Calculated properties

* B8 Hf3 [Fmmm, No. 69]: r²SCAN density 8.95 g/cm3, E_coh 6.89 eV per atom, density of states at the Fermi energy 0.26 per eV per atom
* LiLuSn [F-43m]: r²SCAN bulk modulus 43 GPa
* C1 F2 Sc2 [R-3m, No. 166]: r2SCAN+rVV10 V/N 12.6 Å3/atom
* Mn1 S2 Sn1 [P4/nmm, No. 129]: r²SCAN V/N 27.7 Å3/atom
* K2CuSb [Cmcm]: HSEsol theoretical Eg^dir 1.93 eV, density 3.44 g/cm3, energy relative to competing phases -18 meV/atom
* Co1 Mn3 O8 Rb1 [Cm, No. 8]: r2SCAN+rVV10 V/N 10.3 Å3/atom
* CdHfO3 [R-3]: GGA-PBE theoretical electronic band gap 2.85 eV
* K2 O7 Ti3 [P21/m, No. 11]: r2SCAN+rVV10 density 3.50 g/cm3, energy relative to competing phases -7 meV/atom, E_coh 6.14 eV per atom